Computed values

HSE06 predicts that a H(i)-F(i) pair in monoclinic ZrO2 in P21/c (charge -1, spin 1/2, about C1 symmetry, nucleus: Zr with 7 O at 2.06 to 2.23 Å, 3.42 Å from the atom with the most spin) (remark: hardly checked against measurements for such a metal; this charge is never the stable one; much of the isotropic part may be the PAW potential's error; the isotropic part is numerically unsure by about 3 MHz; the orbital term is left out, and may be large; the isotropic part lacks core polarization) has a principal ⁹¹Zr hyperfine value (smallest in size) of -3.66 MHz, a principal ⁹¹Zr hyperfine value (middle in size) of -6.41 MHz and a principal ⁹¹Zr hyperfine value (largest in size) of -6.52 MHz.